First-principles data

InGaZnO4 quenched into the amorphous state at 3 K ps⁻¹, 10 non-hydroxyl O atoms (those within 4 Å of the defect) at interstitial H (charge +1; as a hydroxyl; nearest metals Zn at 2.4 Å, Zn at 2.4 Å, In at 2.5 Å, Ga at 2.6 Å and Ga at 2.9 Å)
functional: r2SCAN
remark: not checked against measurements; a learned potential made the glass; includes a lasting rearrangement of the glass; without the cell's charged background, about 0.2 eV higher per unit of positive charge
mean initial-state O 1s binding-energy shift (relative to the same atoms without the defect): 0.09 eV

Si2N2O on Si(001), model's 25 O atoms bonded to two Si in the amorphous Si2N2O in a stack
functional: PBEsol on HSE06 geometries
remark: atoms' shifts narrowly missed their lab check; one small model of the interface
mean initial-state O 1s binding-energy shift (relative to the mean line inside the amorphous Si2N2O): 0.27 eV
lowest initial-state O 1s binding-energy shift (relative to the mean line inside the amorphous Si2N2O): -0.25 eV
highest initial-state O 1s binding-energy shift (relative to the mean line inside the amorphous Si2N2O): 0.68 eV

amorphous indium gallium zinc oxide with an atomic ratio of In:Ga:Zn = 5:1:6, 13 O atoms (those within 4 Å of the defect) at an O vacancy (charge +2; the missing O was bonded to 2 In and 1 Zn; nearest metals Zn at 2.1 Å, In at 2.4 Å, In at 2.4 Å, Zn at 3.0 Å and In at 3.3 Å)
functional: r2SCAN
remark: not checked against measurements; a learned potential made the glass; includes a lasting rearrangement of the glass; without the cell's charged background, about 0.2 eV higher per unit of positive charge
mean initial-state O 1s binding-energy shift (relative to the same atoms without the defect): 0.14 eV

amorphous indium gallium zinc oxide with an atomic ratio of In:Ga:Zn = 1:1:2, 12 O atoms (those within 4 Å of the defect) at an O vacancy (charge +2; the missing O was bonded to 1 In, 1 Ga and 2 Zn; nearest metals Zn at 2.4 Å, In at 2.4 Å, Zn at 2.6 Å, Ga at 2.8 Å and Ga at 3.6 Å)
functional: r2SCAN
remark: not checked against measurements; a learned potential made the glass; includes a lasting rearrangement of the glass; without the cell's charged background, about 0.2 eV higher per unit of positive charge
mean initial-state O 1s binding-energy shift (relative to the same atoms without the defect): 0.39 eV

amorphous HfO2 sandwiched between TaN(001) electrodes, model's 11 O atoms bonded to three Hf and one Ta in the amorphous HfO2 in a stack
functional: PBEsol on r2SCAN geometries
remark: atoms' shifts narrowly missed their lab check; one small model of the interface; the shift's zero is unsure by a few tenths of an eV
mean initial-state O 1s binding-energy shift (relative to the mean line 3 to 5.5 Å from the metal in the amorphous HfO2): 0.33 eV
lowest initial-state O 1s binding-energy shift (relative to the mean line 3 to 5.5 Å from the metal in the amorphous HfO2): -0.03 eV
highest initial-state O 1s binding-energy shift (relative to the mean line 3 to 5.5 Å from the metal in the amorphous HfO2): 0.61 eV

amorphous In-Ga-Zn oxide (In:Ga:Zn = 3:1:2), 12 O atoms (those within 4 Å of the defect) at an O vacancy (charge 0; the missing O was bonded to 4 In; nearest metals In at 1.7 Å, In at 2.1 Å, In at 2.2 Å, In at 2.4 Å and Ga at 3.4 Å)
functional: r2SCAN
remark: not checked against measurements; a learned potential made the glass; includes a lasting rearrangement of the glass
mean initial-state O 1s binding-energy shift (relative to the same atoms without the defect): -0.14 eV

amorphous indium gallium zinc oxide with an atomic ratio of In:Ga:Zn = 2:1:1, 99 O atoms, non-defective cell, melt-quench realization 1
functional: r2SCAN
remark: not checked against measurements; a learned potential made the glass
mean initial-state O 1s binding-energy shift (of the 16 bonded to 2 In and 1 Ga, relative to the mean of all): -0.15 eV
mean initial-state O 1s binding-energy shift (of the 3 bonded to 2 In and 2 Ga, relative to the mean of all): 0.21 eV
mean initial-state O 1s binding-energy shift (of the 16 bonded to 2 In, 1 Ga and 1 Zn, relative to the mean of all): 0.16 eV
mean initial-state O 1s binding-energy shift (of the 6 bonded to 2 In and 1 Zn, relative to the mean of all): -0.25 eV
mean initial-state O 1s binding-energy shift (of the 7 bonded to 2 In and 2 Zn, relative to the mean of all): 0.04 eV
mean initial-state O 1s binding-energy shift (of the 7 bonded to 3 In, relative to the mean of all): -0.27 eV

a-Al2O3-coated ZnO(11-20), model's 6 O atoms bonded to three Al and one Zn in the amorphous Al2O3 in a stack
functional: PBEsol on HSE06 geometries
remark: atoms' shifts narrowly missed their lab check; one small model of the interface; includes this model's interface dipole
mean initial-state O 1s binding-energy shift (relative to the mean line inside the ZnO): -0.46 eV
lowest initial-state O 1s binding-energy shift (relative to the mean line inside the ZnO): -0.83 eV
highest initial-state O 1s binding-energy shift (relative to the mean line inside the ZnO): -0.08 eV

amorphous Ga-Zn oxide (Ga:Zn = 1:2), 11 O atoms (those within 4 Å of the defect) at interstitial H (charge -1; as H on metal; nearest metals Ga at 1.5 Å, Zn at 2.2 Å, Zn at 2.3 Å, Zn at 2.9 Å and Zn at 3.4 Å)
functional: r2SCAN
remark: not checked against measurements; a learned potential made the glass; usually not the lowest form at this charge; without the cell's charged background, about 0.2 eV higher per unit of positive charge
mean initial-state O 1s binding-energy shift (relative to the same atoms without the defect): -0.17 eV

amorphous In-Ga-Zn oxide (In:Ga:Zn = 4:1:1), 13 O atoms (those within 4 Å of the defect) at an O vacancy holding one H (charge +1; as H on metal; the missing O was bonded to 3 In and 1 Zn; nearest metals In at 2.0 Å, In at 2.2 Å, Zn at 2.3 Å, In at 2.4 Å and Zn at 3.2 Å)
functional: r2SCAN
remark: not checked against measurements; a learned potential made the glass; without the cell's charged background, about 0.2 eV higher per unit of positive charge
mean initial-state O 1s binding-energy shift (relative to the same atoms without the defect): 0.16 eV

amorphous indium gallium zinc oxide with an atomic ratio of In:Ga:Zn = 5:1:3, 96 O atoms, non-defective cell, melt-quench realization 3
functional: r2SCAN
remark: not checked against measurements; a learned potential made the glass
mean initial-state O 1s binding-energy shift (of the 3 bonded to 3 In and 1 Ga, relative to the mean of all): 0.21 eV
mean initial-state O 1s binding-energy shift (of the 17 bonded to 3 In and 1 Zn, relative to the mean of all): 0.01 eV
mean initial-state O 1s binding-energy shift (of the 11 bonded to 4 In, relative to the mean of all): 0.16 eV
mean initial-state O 1s binding-energy shift (of the 5 bonded to 1 In, 1 Ga and 1 Zn, relative to the mean of all): 0.04 eV
mean initial-state O 1s binding-energy shift (of the 3 bonded to 1 In, 1 Ga and 2 Zn, relative to the mean of all): 0.07 eV
mean initial-state O 1s binding-energy shift (of the 6 bonded to 1 In and 3 Zn, relative to the mean of all): 0.14 eV

amorphous oxide of In and Ga in the atomic ratio 3:1, 12 O atoms (those within 4 Å of the defect) at an O vacancy holding one H (charge +1; as H on metal; the missing O was bonded to 3 In and 1 Ga; nearest metals In at 2.0 Å, In at 2.2 Å, In at 2.3 Å, Ga at 2.9 Å and In at 3.7 Å)
functional: r2SCAN
remark: not checked against measurements; a learned potential made the glass; without the cell's charged background, about 0.2 eV higher per unit of positive charge
mean initial-state O 1s binding-energy shift (relative to the same atoms without the defect): 0.07 eV